Crystal	Space group	Case	Theory	Remark	Result
monoclinic ZrO₂	P2₁/c, #14	N-Ti pair (N(O)–Ti(Zr)), charge +2, spin 1/2, on the O site with 3 Zr at a mean 2.09 Å, about C1 symmetry, nucleus: O with 3 Zr at 2.05 to 2.14 Å, 2.83 Å from the atom with the most spin	PBEsol on HSE06 geometries	-	¹⁷O isotropic hyperfine coupling constant -4.75 MHz; ¹⁷O anisotropic hfi parameter (A∥ − a)/2 -3.41 MHz; quadrupolar coupling constant χ of oxygen-17 -0.70 MHz; site spin magnetisation (Voronoi-cell integration) 0.021 electrons
HfO₂	Pca2₁, #29	F-Y pair (F(O)–Y(Hf)), charge +1, spin 1/2, on the O site with 3 Hf at a mean 2.10 Å, about C1 symmetry, nucleus: O with 2 Hf at 2.12 to 2.17 Å, 1 Y at 2.36 Å and 1 O at 2.39 Å, with the most spin	PBEsol on HSE06 geometries	the electron may be partly the host's own	¹⁷O isotropic hyperfine coupling constant -23.9 MHz; ¹⁷O anisotropic hfi parameter (A∥ − a)/2 -70.2 MHz; quadrupolar coupling constant χ of oxygen-17 -6.96 MHz; site spin magnetisation (Voronoi-cell integration) 0.464 electrons
corundum (Al₂O₃)	-	Ta interstitial (Taᵢ), charge +2, spin 1/2, about Ci symmetry, nucleus: O with 4 Al at 1.88 to 2.20 Å and 1 Ta at 2.11 Å, 2.11 Å from the atom with the most spin, mean of 2 alike	HSE06 hybrid DFT	this charge is never the stable one	¹⁷O isotropic hyperfine coupling constant 1.04 MHz; ¹⁷O anisotropic hfi parameter (A∥ − a)/2 -5.60 MHz; site spin magnetisation (Voronoi-cell integration) 0.056 electrons; site-projected net spin of p character (PAW sphere) 0.015 electrons
HfZrO₄	Pc, #7	Y substitutional on Zr (Y(Zr)), polar orthorhombic phase, Hf and Zr in alternate (001) planes, charge 0, spin 1/2, about C1 symmetry, nucleus: O with 2 Hf at 2.11 to 2.16 Å, 1 Y at 2.38 Å and 1 O at 2.39 Å, with the most spin	DD-PBE0 on HSE06 geometries	a lower, rearranged state exists	¹⁷O isotropic hyperfine coupling constant -44.2 MHz; ¹⁷O anisotropic hfi parameter (A∥ − a)/2 -98.2 MHz; quadrupolar coupling constant χ of oxygen-17 -10.7 MHz; site spin magnetisation (Voronoi-cell integration) 0.632 electrons
HfSiO4	I41/amd	F on O's site next to Ti on Hf's site, charge -1, spin 1, about Cs symmetry, nucleus: O with 1 Si at 1.61 Å, 1 Hf at 2.13 Å and 1 Ti at 2.26 Å, 2.26 Å from the atom with the most spin	r2SCAN on HSE06 geometries	in a test radical the isotropic part was over 25% off the all-electron value	¹⁷O isotropic hyperfine coupling constant 1.72 MHz; ¹⁷O anisotropic hfi parameter (A∥ − a)/2 0.18 MHz